lead adatom on gold (111) by r²SCAN+rVV10 → distance to the nearest Au atom (at the easiest hop's saddle) 2.74 Å, height above the clean surface's outermost atom (at the easiest hop's saddle) 2.19 Å, Bader charge (at the easiest hop's saddle) 0.68 e, magnitude of its Hirshfeld spin moment (at the easiest hop's saddle) 0.00 μB